First-principles data

| crystal | symmetry | theory | remark | energy relative to the Pnma phase [meV/atom] |
|---|---|---|---|---|
| Ni2In-type CaH2 | P63/mmc | PBE | doubtful: it includes the strain energy of another functional's geometry | 54.56 |